Task: estimate the DFT (PBEsol) result for HfO₂:(Y,Nb) in the polar Pca2₁ phase, on 6.25% and 6.25% of cation sites respectively ((001) film, in-plane biaxial strain +2%, a single quasi-random Hf₂₈Y₂Nb₂O₆₄ configuration) (remark: not checked against measurements).
Answer: average low-frequency dielectric constant at constant strain 26.4, ε_zz^S (static, z along the film normal) 26.0, mean optical dielectric constant 5.21, ε_aa(0) at fixed strain, a being the long axis 22.2, static dielectric constant along b at fixed strain 30.9 and κ along the polar axis c (static, fixed strain) 26.0

Task: estimate the r2SCAN meta-GGA result for monoclinic (P21/c) ZrO2 with Sr on 6.25% of the cation sites and compensating vacancies on 3.12% of the O sites (clamped to the polar phase's (001) plane at -2% biaxial strain, in its own lowest orientation, one quasi-random Zr30Sr2O62 cell) (remark: not checked against measurements).
Answer: average low-frequency dielectric constant at constant strain 20.2, ε_⊥ at constant strain (long axis ∥ film normal, twofold axis in the film plane) 17.3, mean optical dielectric constant 4.75, ε_min^S (static, smallest principal value) 17.3, intermediate principal static dielectric constant at constant strain 20.6 and maximum principal static dielectric constant, strain-clamped 22.7